First-principles data

1. OH-terminated SiO2(101) (α-cristobalite, single silanols, 4.9 OH nm⁻²), etch step (*O)3SnF + HF(g) → (*O)2SnF2···*OH (HF adding across the Sn-O back bond; Sn in place of the reacting Si atom), 1.63 nm² slab model: HSE06-D3(BJ)//r2SCAN+rVV10 with a CCSD(T) cluster correction (remark: r2SCAN+rVV10 missed its lab check on barriers; a lower adsorbed state, with the proton already passed, may exist) energy barrier from the adsorbed reactants to the transition state 0.27 eV
2. Si(001)-(2×1):H with rebonded SB steps, reaction SiH4(g) + H* → SiH3* + H2(g) (exchange with a surface group; the molecule's Si atom gives one of its own H atoms to the leaving group, and takes the surface's) at a surface Si atom that is rebonded to a step, lateral cell area of 4.73 nm²: HSE06-D3(BJ)//r2SCAN+rVV10 (remark: not checked against measurements) activation barrier from the adsorbed state 2.28 eV, E_TS relative to separated reactants 2.00 eV, reverse reaction barrier relative to the adsorbed product state 2.34 eV, overall activation energy, largest rise from any state to a later one, with desorption included 2.28 eV